DFT results

Compound; Symmetry; System; Functional; Remark; Result
antipolar orthorhombic (Pbca) HfO2 with Gd on 6.25% of the cation sites and compensating vacancies on 1.56% of the O sites; -; clamped to the polar phase's (001) plane at +1% biaxial strain, in its own lowest orientation, one quasi-random Hf30Gd2O63 cell; HSE06 on r2SCAN+rVV10 geometries; not checked against measurements; ΔE vs. polar Pca21 film -9.9 meV per formula unit
Si_Mg-doped MgZnO2 (Pmc2_1, 3.12% of Mg sites, 6.6×10^20 cm^-3); -; ordered alloy, periodic array of neutral dopants, at the undoped r2SCAN lattice, no spin-orbit coupling; LAK on r2SCAN geometries; not checked against measurements; "electron Fermi energy (E_F − E_c) from the unperturbed host band structure at the same carrier concentration 1.084 eV; density of states at the Fermi energy for a rigid-band model of the pristine host with equal electron density 2.3e+21 per eV per cm³"
(101) surface of α-cristobalite SiO2 with a single-silanol density of 4.9 nm⁻²; -; "C atom (in C5H5O3Ru; bonded to H, 2 C and Ru; one of 3 alike) of the adsorbed product of the step O-Ru(C5H5)* + O3 → O-Ru(C5H5O3)* (earlier: RuCp2 binds at O-H and loses Cp as CpH), coverage 0.61 per nm²"; r2SCAN ΔSCF on r2SCAN+rVV10 geometries; "not checked against measurements; the product may have lower forms"; "core-level C 1s binding-energy shift (relative to C bonded to H, 2 C and Ru in gaseous RuCp2) 0.19 eV; initial-state part of the C 1s shift (relative to C bonded to H, 2 C and Ru in gaseous RuCp2) 0.84 eV; final-state (screening) part of the C 1s shift (relative to C bonded to H, 2 C and Ru in gaseous RuCp2) -0.65 eV"
monoclinic ZrO2; P21/c; Ni on Zr's site, net spin 1 μB at charge +1 and 2 μB at charge 0; r²SCAN; "the same atoms are lower as another defect; the spin is unsure; a lower electronic state was found; the host also self-traps holes; such energies were too low in their lab check"; E_abs for hole photoemission to the valence band from q = +1 (vertical) 1.56 eV
loss of one Cl atom from adsorbed RuCl4 to the Ru(0001) surface, leaving RuCl3* and Cl*, at a boron precoverage of 23.6 atoms per nm²; -; 1.02 nm² cell; harmonic transition-state theory on optB88-vdW//rev-vdW-DF2; "the same calculation in rev-vdW-DF2 missed its lab check on clean surfaces' barriers; the layer has a lower arrangement that the search missed; the barrier may be far too high, as the path may not begin at the reactant's lowest pose; the layer rearranges into a higher form than its reference, and a lower one may exist; the search may have missed a lower arrangement of the layer; may be too fast, as any rise to the separated fragments isn't counted"; log₁₀ of the surface reaction probability per collision from the gas phase at 300 °C 0.0
ZrCp(NMe2)3 adsorbed on bare Ti(0001); -; coverage 0.84 per nm², intact; rev-vdW-DF2; "the program warned about an electronic state; partly dissociated, with a bond stretched by over 18%; at best metastable, as a reacted form is lower in r2SCAN+rVV10"; shortest adsorbate–surface Zr–Ti distance 2.79 Å
amorphous InGaZnO4 with a low mass density of 4.75 g cm⁻³; -; "Zn atom (neighbours O at 1.85, 1.88 and 1.89 Å; nearest metal Zn at 2.73 Å; 2.55 Å from the defect) at an O vacancy with two H 3.0 Å away (charge +1; as H2; the missing O was bonded to 1 Ga and 2 Zn; the metals nearest to the vacant site are Ga at 1.8 Å, Zn at 2.6 Å, Zn at 2.8 Å, In at 3.1 Å and Ga at 3.7 Å)"; HSE06 on r2SCAN geometries; "a learned potential made the glass; the structure isn't a minimum in HSE06; this form is never the stable one in HSE06"; "site-projected s spin magnetisation (PAW sphere) 0.000 electrons; p-orbital spin population in the atom's PAW sphere 0.003 electrons; d-orbital spin population in the atom's PAW sphere 0.006 electrons"
perovskite BaZrO3 with 1 Ce for Zr in 8 formula units; -; stress-free, space group R-3; r2SCAN+rVV10; not checked against measurements; theoretical E_g 2.78 eV
4H-SiC(000-1) surface with each topmost C atom capped by one H atom; -; "surface C atom (bonded to H and 2 Si, and to O of the adsorbate; 0.3 Å above the adsorbate-free surface's top heavy atom) beside adsorbed atomic O, coverage 1.02 per nm²"; r2SCAN+rVV10; "at best metastable, as a reacted form is lower; a bond of the surface opens"; "C–H bond length 1.10 Å; C–Si bond length 1.87 Å; substrate–adsorbate bond distance d(C–O) 1.40 Å"
MoN(PF3)3* → Mo(PF3)3* + N* on the Mo/N-terminated β-Mo2N(001) surface; -; -; harmonic transition-state theory on rev-vdW-DF2; this method missed its lab check on barriers; common logarithm of the rate constant of the back reaction in s⁻¹ per site, at 300 °C and unit coverages 8.1
a-CaMgSi2O6; -; reaction Si-O + NH3 → Si-NH2 + H-O of one molecule with one Si-O bond, at one 1.68 Å bond picked as typical, with the attacked Si bonded to 4 O, and the leaving O to 2 Si and 1 Ca at angles of 89° and 124° to the bond; PBE0-D3(BJ) on r2SCAN+rVV10 geometries; "a learned potential made the glass; the highest of 2 saddles"; theoretical transition-state band gap at Γ 6.51 eV
Ru2Al3; I4/mmm; P diffusing interstitially, in the slowest direction, along [001]; r2SCAN + harmonic transition-state theory; "not checked against measurements; most of the impurity would be trapped at vacancies, so a measured diffusivity would be lower"; "log10 of the diffusion coefficient in m²/s at 100 °C -37.9; log10 of the diffusion coefficient in m²/s at 400 °C -23.4; log10 of the diffusion coefficient in m²/s at 800 °C -16.8; activation energy for diffusion from the Arrhenius slope at 400 °C 2.40 eV; log10 of the diffusion pre-exponential factor D_0 (m²/s) at 400 °C -5.5"
amorphous In-Ga oxide (In:Ga = 1:5); -; "H atom (neighbours Ga at 1.61 Å (which has 4 O); nearest O at 2.43 and 2.59 Å) at an O vacancy with two H 3.9 and 4.1 Å away (charge 0; as two H on metals; the missing O was bonded to 3 Ga; the metals nearest to the vacant site are Ga at 2.1 Å, Ga at 2.1 Å, Ga at 2.8 Å, Ga at 2.9 Å and Ga at 2.9 Å)"; r²SCAN; "such values missed their lab check, which had only other elements; a learned potential made the glass; includes a lasting rearrangement of the glass"; "²H quadrupole coupling constant C_Q 0.058 MHz; η_Q 0.17"
amorphous Ga2O3; -; "Ga atom (bonded to 4 O; 2.29 Å from the defect) at interstitial H (charge +1; as a hydroxyl; nearest metals Ga at 2.3 Å, Ga at 2.4 Å, Ga at 2.4 Å, Ga at 2.5 Å and Ga at 2.9 Å)"; r²SCAN; "not checked against measurements; a learned potential made the glass; without the cell's charged background, about 0.2 eV higher per unit of positive charge; with the core hole its sign may differ"; "initial-state Ga 1s binding energy relative to the average for gallium in the defect-free film 0.49 eV; initial-state Ga 1s core-level shift (CLS) from the same atom's binding energy in the pristine structure 0.33 eV"
isolated Zr adatom on the bare TaC(100) surface; -; -; transition-state theory on RPBE with r2SCAN+rVV10's prefactor; the same calculation in r2SCAN+rVV10 missed its lab check on barriers; "per-path rate constant for hopping in the lowest-barrier direction at 25 °C 1.8e+10 s⁻¹; per-path rate constant for hopping in the lowest-barrier direction at 100 °C 4.2e+10 s⁻¹"
Al≡C3 in place of •Si≡C3 near the {0001} 4H-SiC–SiO2 interface; -; 0.8 Å into the 4H-SiC from interface 1, the Si face, (0001), of 4H-SiC against SiO2; HSE06; one site in one model; "total spin magnetisation in charge state -1 1 Bohr magnetons; nearest-neighbor distance of the Al atom, to C, charge state -1 1.991 Å; q_IAO(Al), charge state -1 0.45 e; largest atomic Hirshfeld spin population, on Al, charge state -1 0.47 Bohr magnetons"
otherwise H-covered Si(001)-2×1 with rebonded SB steps; -; reaction CH3* + H* → CH4(g) (recombinative desorption) at two neighbouring rebonded atoms at a step's foot (Si-CH3 and Ge-H), 4.73 nm² cell; r2SCAN+rVV10; "not checked against measurements; a state with two lone dangling bonds may have a lower, spin-polarized form"; "energy of reaction to the separated products 1.78 eV; reaction energy to the adsorbed products, before desorption 1.64 eV; energy required to desorb the gaseous product 0.14 eV"
Rh(111) (clean); -; "band of the rock of CH3 bonded to N (the highest in wavenumber of 3 such; one mode per cell) at the reacting site before the step NMe2* + H* → HNMe2 (earlier: HNMe2 dissociates at a bond to H), 1.0 nm² cell"; PBEsol; not checked against measurements; integrated IR absorption intensity per cell, polarised along the surface normal 0.7 km/mol
reaction Ir(acac)(CO)2* → Ir(CH3C(O)CC(CH3)O)(CO)2* + H* on Ir(111) precovered with 23.0 B per nm²; -; 1.61 nm² cell, acac: acetylacetonate; RPBE//rev-vdW-DF2; "the layer has a lower arrangement that the search missed; the search may have missed a lower arrangement of the layer"; "intrinsic activation energy of the surface step, from the adsorbed reactant 2.38 eV; transition-state energy relative to the gas-phase reactant 1.80 eV; change in transition-state energy from the clean surface, with both energies relative to the gas 1.23 eV"
amorphous Ga-Zn oxide (Ga:Zn = 5:1); -; "O atom (bonded to 4 Ga; to 3 Ga without the defect; 3.85 Å from the defect) at an O vacancy (charge +2; the missing O was bonded to 2 Ga and 1 Zn; nearest metals Ga at 1.6 Å, Ga at 2.4 Å, Zn at 2.8 Å, Ga at 3.4 Å and Ga at 3.6 Å)"; HSE06 on r2SCAN geometries; "such values missed their lab check; a learned potential made the glass"; ¹⁷O quadrupolar coupling constant C_Q 2.25 MHz
a Si dangling bond (backed by three Si) near the interface of HfO2 on Si(001); -; 0.6 Å into the Si from interface 1, the upper (001) face of Si against HfO2, total charge 0, reaction: Si-F + H2O → Si-OH + HF; HISS; "one path at one site in one model; the bonds that change differ from those named; an end point may not be fully relaxed; the path dips below its end; not checked against measurements"; reaction energy ΔE_r (E_FS − E_IS) 0.53 eV
the reactant complex of the gas-phase protolysis Ta(CH3)2(NH2)Cl2 + NH3 → Ta(CH3)(NH2)2Cl2 + CH4; -; singlet; PW6B95-D3(BJ)//ωB97X-D3(BJ); not checked against measurements; H(298 K) − ΣH(free reactants, 298 K) -61.5 kJ mol⁻¹
adsorbate-free rutile SnO2(110); -; "etch step *SnCl2 + HCl(g) → *SnCl2-Cl + H (on 1 O) (HCl splitting its H-Cl bond; once the site has reacted with 2 HCl), 1.29 nm² cell"; HSE06-D3(BJ)//r2SCAN+rVV10; "not checked against measurements; a surface atom is also pulled from its site; other bonds change too; sensitive to the slab's thickness; the product isn't quite the equation's"; energy of the product state with respect to the non-interacting reactants -2.20 eV
ferroelectric orthorhombic HfO2; -; interstitial Fe atom (Fe_i); DD-RSH-CAM; "a lower state may be missing; the carriers may be the host's own; a charge may not be stable; a further charge may be stable; this method missed its lab check"; upper limit of the stable charge-state range 6 e